Calculated properties

compound	space group	system	functional	remark	net magnetization [μB/atom]
Pt6FeMn	P4/mmm, no. 123	-	GGA-PBEsol	-	1.10
beta-Cu2P2O7	C2/m	-0.5% biaxial strain in the (100) plane	PBE+U+D3(BJ)	not the ground state	0.18
Ni3Pd4	R-3m, no. 166	+3% equibiaxial strain in (0001), other strain components zero	GGA-PBEsol	-	0.51
Co4CrSi2	Pnma, no. 62	-	GGA-PBE	-	0.00
TiCsICl2	P4/mmm, no. 123	-1.5% strain applied along the [100] axis	GGA-PBE	-	0.40
AlFeBi2O6	Fm-3m, no. 225	-	r2SCAN meta-GGA	doubtful	0.10
MnRuLa2O6	Fm-3m, no. 225	-	r2SCAN meta-GGA	-	0.46
VFeCoZn	P-43m	-	GGA-PBE	-	0.00
VMoO5	Amm2	-	GGA-PBEsol	-	0.09
Sn4AuGd2	P-4m2, no. 115	+2.4% strain applied along the [100] axis	GGA-PBEsol	-	2.01
Cu2Mg3O5	Immm, no. 71	-	PBEsol+D3(BJ)+U	-	0.20
MnCo3PbGe3	R3	on the lattice of MnCo3PbSi3	optB88-vdW	-	0.26
Li2VCrO4	C2/m	-	r2SCAN meta-GGA	-	0.00
NbFePb2O6	P4/mmm, no. 123	-	PBE+U	-	0.50
WVS2Se2	P-6m2, no. 187	at the lattice parameters of TaWS2Se2	vdW-DF	-	0.13
Ni2LuSrO5	Pmma, no. 51	-	PBE+U	-	0.33